First-principles data

Crystal, Space group, Case, Method, Result
rubidium gold copper selenide (Rb2AuCuSe2), C2/m, -2% uniaxial strain along [001], r2SCAN meta-GGA, E_strain 1.876 meV/atom; uniaxial stress σ (positive in tension) -0.905 GPa
MgZnGe2As4, I-4, -, r²SCAN-L, electron band mass 0.06 m_0
FePt2Ni2 intermetallic, C2/m, -, HISS, magnetization M 1.11 μ_B/atom
titanium telluride (TiTe3), P21/m, at 2 GPa, r²SCAN+D3(BJ), density of states within about 0.2 eV of the Fermi energy 0.329 states/eV per atom
yttrium hafnium nitride (YHf2N3), P-3m1, -1% uniaxial strain along [0001], SevenNet-0 (machine-learned potential), lowest optical phonon frequency at Γ (imaginary shown as negative) 81.38 1/cm
ScCdPd4 intermetallic, F-43m, -, MACE-MPA-0 (machine-learned potential), lowest optical phonon frequency at Γ (imaginary shown as negative) -53.24 1/cm
strontium ruthenium iridium oxide (SrRuIrO6), P312, -, DFT (PBEsol), C13 57.61 GPa; C33 88.27 GPa; C44 36.05 GPa; largest atomic spin magnetic moment 0.666 μ_B; ν (Hill average) 0.333; longitudinal wave speed c_L in a polycrystal 4.793 km s⁻¹
Ca3Mg2Cu2P4, P-3m1, -, r2SCAN meta-GGA, bulk modulus B 71 GPa